Computed values

formula  space group  system  theory  remark  result
clean Si(001)-(2×1) with rebonded SB steps  -  reaction GeH4(g) → GeH3* + H* (dissociative adsorption) at two neighbouring rebonded atoms at a step's foot (bare Si and bare Si), 4.73 nm² cell  HSE06-D3(BJ)//r2SCAN+rVV10  not checked against measurements; other bonds change too; the steps were kept buckled, though a level form with spins is lower in some methods  adsorption energy before reaction (negative if bound) -0.69 eV
amorphous form of InGaZnO4  -  O atom (bonded to 1 In and 2 Ga; 2.80 Å from the defect) at interstitial H (charge -1; as H on metal; nearest metals Zn at 1.7 Å, In at 1.8 Å, Ga at 2.9 Å, Zn at 3.0 Å and In at 3.2 Å)  DFT-r2SCAN  such values missed their lab check; a learned potential made the glass; usually not the lowest form at this charge; includes a lasting rearrangement of the glass  ¹⁷O quadrupole coupling C_Q (eQV_zz/h) 5.83 MHz; EFG tensor asymmetry 0.27
B2H6 adsorbate on a clean NiAl(110) substrate  -  coverage 1.08 per nm², intact  RPBE  the same calculation in r2SCAN+rVV10 missed its lab check; partly dissociated, with a bond stretched by over 18%; at best metastable, as a reacted form is lower in r2SCAN+rVV10  binding energy to the surface (negative if bound) 0.46 eV
zinc-blende GaAs  F-43m  W on Ga's site, charge +1, 2 unpaired electrons, no free-carrier scattering, 1e20 defects/cm³  PBEsol (partly with r2SCAN force constants) + T-matrix and Boltzmann transport  the same calculation in r2SCAN missed its lab check on dopants that give free carriers; leaves out scattering by the defect's spin or reorientation  lattice thermal conductivity κ_L at 300 K in the mass-only approximation for defect scattering 23.0 W/mK
gaseous GeFI2  -  name: fluorodiiodogermyl radical  ωB97M-V//ωB97X-D3(BJ)  -  energy change of the cation on relaxation from the neutral geometry -0.93 eV; E(anion//anion) − E(anion//neutral) -0.81 eV
gaseous AuF  -  name: gold monofluoride  B2GP-PLYP-D3(BJ)//ωB97X-D3(BJ)  not checked against measurements  vertical electron affinity (VEA) 2.11 eV; adiabatic electron affinity 2.20 eV; VDE (anion) 2.44 eV
hydroxylated hexagonal La2O3(0001), with 10.0 OH per nm²  -  surface O atom (bonded to H and 2 La, and to Hf of the adsorbate; donating an H bond to O; 0.1 Å above the adsorbate-free surface's top heavy atom; one of 2 alike) beside the adsorbed product of the step O-H* + HfCl4 → O-HfCl3* + HCl, coverage 0.83 per nm²  r2SCAN+rVV10  one of several forms of this termination; the surface is metastable, as it has a lower form; the product may have lower forms  d(O–H) 0.97 Å; shortest O–La bond 2.53 Å; length of the longest oxygen–lanthanum bond 2.95 Å; surface–adsorbate O–Hf bond length 2.11 Å; length of the hydrogen bond donated to oxygen, measured between H and the acceptor 2.10 Å
CH3I adsorbed on hydroxylated α-Al2O3(0001), with 15.3 bridging OH per nm²  -  coverage 0.73 per nm², intact  r2SCAN+rVV10  -  q_ads (Bader, net) 0.00 e; change in vacuum level on adsorption -0.22 eV
CO(a) → C(a) + O(a) step on an Al3Ti(110) slab with Al termination  -  -  optB88-vdW//rev-vdW-DF2  the same calculation in rev-vdW-DF2 missed its lab check  activation barrier relative to the adsorbed reactant 0.58 eV; apparent activation barrier, referenced to the gas-phase reactant -0.64 eV
pre-reaction complex of the gas-phase insertion MoO2F2 + SiF2 → MoO2(SiF3)F  -  singlet  ωB97X-D3(BJ)  -  r(Mo–F) of the scissile bond 1.82 Å; Mo-F Mayer bond order (bond broken by the reaction) 0.89; distance between the Mo and Si atoms that become bonded in the reaction 3.10 Å; Mo–Si Mayer BO (bond made in the reaction) 0.11; distance between the Si and F atoms that become bonded in the reaction 3.69 Å; Si–F Mayer BO (bond made in the reaction) 0.00
clean Mo(110) surface  -  C atom (in CH3; bonded to 3 H, and to 3 Mo of the surface) of reacted AlMe2(OiPr) (split into C4H10AlO (on Mo) and CH3 (on Mo)), coverage 0.89 per nm²  r2SCAN ΔSCF on r2SCAN+rVV10 geometries  its lab check passed, but had no case like this; other products may be lower  C 1s core-level binding energy relative to E_F (calibrated against one experimental peak) 284.26 eV
Cs adatom (single atom) on defect-free freestanding graphene  -  where it lands  r2SCAN+rVV10  the spin state depends on the k-mesh  μ_Cs (Hirshfeld) 0.00 μ_B; total magnetic moment 0 μ_B
amorphous indium gallium zinc oxide with an atomic ratio of In:Ga:Zn = 2:1:2  -  O atom (neighbours Zn at 1.98 Å (which has 4 O), Zn at 2.03 Å (4 O), In at 2.18 Å (6 O), In at 2.23 Å (6 O)), defect-free, quenched sample 2  DFT-r2SCAN  not checked against measurements; a learned potential made the glass  initial-state O 1s core-level binding energy shift relative to the O average in the defect-free film 0.06 eV
CH3CH2OH* + Br* -> CH3CH2O* + HBr* on W (110)  -  -  rev-vdW-DF2  this method missed its lab check  barrier height from the separately adsorbed reactants 1.30 eV
amorphous indium gallium zinc oxide with an atomic ratio of In:Ga:Zn = 1:1:2  -  Zn atom (bonded to 4 O at 1.88 to 2.07 Å), defect-free, quenched sample 2  HSE06 on r2SCAN geometries  such values missed their lab check; a learned potential made the glass  ⁶⁷Zn NQCC (C_Q) 23.7 MHz
indium gallium oxide (amorphous, 1 In per 2 Ga)  -  O atom (bonded to 2 In and 2 Ga; 3.50 Å from the defect) at interstitial H (charge -1; as H on metal; nearest metals Ga at 1.5 Å, In at 3.0 Å, In at 3.0 Å, Ga at 3.1 Å and Ga at 3.2 Å)  LAK on r2SCAN geometries  such values missed their lab check; a learned potential made the glass; usually not the lowest form at this charge  ¹⁷O quadrupole coupling C_Q (eQV_zz/h) -2.95 MHz
amorphous SiO2 with 4.1 OH per nm²  -  Al atom (in C4H10Al; bonded to 2 C, and to O of the surface) of reacted AlEt3 (split into C4H10Al (on O) and C2H5 (on Si)), coverage 0.69 per nm²  r2SCAN ΔSCF on r2SCAN+rVV10 geometries  its lab check passed, but had no case like this; one small patch, and a learned potential made the glass; the surface is metastable, as it has a lower form; its calibration, in a metal, may not carry over; other products may be lower  Al 2p3/2 core-level binding energy (CLBE, from the surface's pre-adsorption vacuum level, aligned to one measured peak) 79.29 eV
AlMe3 adsorbed on GaN(10-10), with one OH on each top Ga and one H on each top N  -  coverage 1.01 per nm², intact  HSE06-D3//r2SCAN+rVV10  not checked against measurements  E_ad with ½ E(Al2Me6) as the gas-phase reference -1.03 eV
the gas-phase dissociation ZrF2Cl2 → ZrFCl2 + F  -  -  r2SCAN-D4//ωB97X-D3(BJ)  not checked against measurements  0 K bond dissociation energy 6.58 eV
amorphous indium gallium zinc oxide with an atomic ratio of In:Ga:Zn = 2:3:1  -  Ga atom (bonded to 4 O; 2.65 Å from the defect) at interstitial H (charge -1; as a hydroxyl; nearest metals Ga at 2.5 Å, Ga at 2.7 Å, In at 2.8 Å, In at 3.0 Å and Ga at 3.2 Å)  DFT-r2SCAN  such values missed their lab check; a learned potential made the glass; it may ionize in a larger cell; metals trap two of the electrons, and in HSE06 such forms are almost never as stable as charge +1  ⁷¹Ga quadrupolar coupling constant C_Q 16.3 MHz; EFG tensor asymmetry 0.57
the reaction AlCpI2* → AlCpI* + I* on Al/Ir-terminated IrAl(110)  -  -  optB88-vdW//rev-vdW-DF2  this method puts whole depositions too far uphill  reaction energy with each species adsorbed separately -0.35 eV
w-Al0.75Sc0.25N:Ga with Ga at 8.33% of cation sites  -  (0001) film at 0% biaxial strain, one quasi-random Al32Sc12Ga4N48 cell, lowest unconstrained path found for polarization reversal in 48 formula units  HSE06 on r2SCAN+rVV10 geometries  -  calculated band gap (at the transition state) 4.09 eV
amorphous In-Ga-Zn oxide (In:Ga:Zn = 10:1:1)  -  O atom (bonded to 4 In; 3.05 Å from the defect) at an O vacancy holding one H (charge +1; as H on metal; the missing O was bonded to 3 In; nearest metals In at 2.0 Å, In at 2.3 Å, In at 2.4 Å, In at 3.1 Å and In at 3.6 Å)  LAK on r2SCAN geometries  such values missed their lab check; a learned potential made the glass  ¹⁷O quadrupole coupling C_Q (eQV_zz/h) 1.43 MHz
gaseous Rh(hfac)(C2H4)  -  name: (ethylene)(hexafluoroacetylacetonato)rhodium  binary-encounter-Bethe (BEB) theory on Hartree-Fock orbitals with an ωB97M-V threshold  not checked against measurements; Hartree-Fock's electronic state may differ from DFT's  total electron-impact ionization cross section at the peak 25.8 Å²; position of the maximum in the electron ionisation cross-section 98 eV
a-HfO2 slab with 6.7 surface OH per nm²  -  reaction Hf(NMe2)4 → HfC8H24N4(H)* (in which the surface's O-H bond parts, with what it took from the surface in brackets; Hf(NMe2)4 = tetrakis(dimethylamido)hafnium) at a full inhibitor layer of butylamine (bound by BuNH2 + OH* → C4H10N* + H2O; 4.2 per nm²), 1.19 nm² cell, gas at 10 Pa  transition-state theory on r2SCAN+rVV10  not checked against measurements; an unconfirmed saddle; one patch of a glass that a learned potential made; with estimated vibrations  activation energy for reaction out of the adsorbed state from the Arrhenius equation at 250 °C 0.90 eV; log10 of the forward prefactor in s⁻¹ at 250 °C, with the adsorbed state as the initial state 9.9; common logarithm of the forward reaction rate coefficient (per second, from the adsorbed state) at 250 °C 1.3; log10 of forward reaction events per site per second at 250 °C, disregarding the reverse reaction -11.0
CCHCHCHCCC* dissociation into CCHCHCHC* and C2* on the Al/Co-terminated CoAl(110) surface  -  -  rev-vdW-DF2  -  C–C separation in the transition state of the bond undergoing scission 1.86 Å; magnitude of the TS imaginary frequency with the slab atoms held fixed 358 cm-1; total net Bader charge of the adsorbed species in the TS geometry -2.82 e; zero-point energy contribution to the forward activation barrier -0.04 eV
amorphous indium gallium zinc oxide with an atomic ratio of In:Ga:Zn = 4:2:3  -  O atom (bonded to 2 In, 1 Ga and 1 Zn; 3.35 Å from the defect) at interstitial H (charge -1; as H on metal; nearest metals Zn at 1.7 Å, Zn at 1.8 Å, In at 2.4 Å, In at 3.2 Å and Ga at 3.2 Å)  LAK on r2SCAN geometries  such values missed their lab check; a learned potential made the glass; usually not the lowest form at this charge; includes a lasting rearrangement of the glass  ¹⁷O quadrupole coupling C_Q (eQV_zz/h) -3.53 MHz
(0001) surface of β-Si3N4 covered with 6.0 F/nm² and 6.0 NH/nm²  -  etch step (*N)SiF3 + *Si-F → *N-*Si + SiF4(g), where the two that stay were already bonded before the step (SiF4 leaving, with a neighbour's F; once the site has reacted with 2 HF), 1.50 nm² cell  rev-vdW-DF2//r2SCAN+rVV10  r2SCAN+rVV10 missed its lab check on barriers; a higher saddle may lie on the way; the saddle covers only part of the step  activation energy 2.49 eV; maximum energy climb along the path through desorption, from any state to a later one 2.78 eV
second transition state in the aqueous oxidation of the Si-H bond of Si(GeH3)(OH)2-H (a cluster model of SiGe) by H2O2  -  3 further explicit waters, etchant at 1 mol/L, multistep oxidation; at this point: H-O forms, Si-H breaks, O-O breaks and H transfer  ωB97M-V/SMD//B3LYP-D4  -  WBI of the Si–H bond to the leaving group 0.56; net atomic charge of the silicon centre from intrinsic atomic orbitals 1.36 e; q_IAO(leaving H) -0.19 e
P6_3mc GaN with a substitutional Be_Ga concentration of 9.2×10²⁰ cm⁻³ (2.08% of Ga sites)  -  periodic array of neutral dopants, at the undoped r2SCAN lattice, no spin-orbit coupling  HSE06 on r2SCAN geometries  this method missed its lab check  doping-induced increase in optical bandgap 0.196 eV; m*_opt (holes) 1.32 mₑ; bare plasma energy 0.979 eV
amorphous indium gallium zinc oxide with an atomic ratio of In:Ga:Zn = 1:1:4  -  O atom (neighbours Ga at 1.82 Å (which has 4 O), Zn at 1.92 Å (4 O), In at 2.15 Å (4 O); 2.68 Å from the defect) at an O vacancy (charge +2; the missing O was bonded to 2 Ga and 1 Zn; nearest metals Zn at 2.6 Å, Ga at 3.0 Å, Zn at 3.1 Å, Ga at 3.1 Å and In at 3.1 Å), 1 eV broadening, energy scale calibrated to ZnO's measured peak  LAK with a full core hole on r2SCAN geometries  not checked against measurements; a learned potential made the glass; includes a lasting rearrangement of the glass  maximum cross-section σ_max of the 1st of 2 O K-edge absorption peaks 1.02 Mb; O K-edge absorption cross section at the 2nd of 2 peaks 0.43 Mb
hydroxylated anatase TiO2(001) surface (4.7 terminal OH/nm²)  -  C atom (in C6H19N2Si, which has no bond to the surface; bonded to 3 H and N; C-N 1.46 Å) of reacted SiMe2(NMe2)2 (turned into C6H19N2Si (with H from the slab, with no bond to the surface)), coverage 0.78 per nm²  r2SCAN+rVV10  the real surface's full reconstruction is left out; other products may be lower  shortest C–H bond 1.09 Å; length of the longest carbon–hydrogen bond 1.10 Å; height along the surface normal, measured from the adsorbate-free slab's topmost heavy atom 1.8 Å